First-principles data

compound & space group & system & method & calculated band gap [eV] \\
\hline
Al$_5$Sn & Cmmm & - & HSE06 hybrid DFT & 0.00 \\
AsClSe & C2/m & at 4 GPa & DD-PBE0 & 1.37 \\
indium niobate (InNbO$_4$) & Pnc2 & +2.4% biaxial strain in the (001) plane & rev-vdW-DF2 & 3.01 \\
HfSiTi & P$\bar{6}$2m & - & r2SCAN meta-GGA & 0.00 \\
GaI$_5$K$_4$ & I4 & on the lattice of Rb4GaI5 & HSE06 hybrid DFT & 4.16 \\
BeCu2GeSe2S2 & C2 & - & B1WC & 1.31 \\
Cd$_3$HgS$_2$Te$_2$ & P3m1 & at 6 GPa & HSE06 hybrid DFT & 0.60 \\
HfLiRhSi & F$\bar{4}$3m & - & HSE06 hybrid DFT & 2.25 \\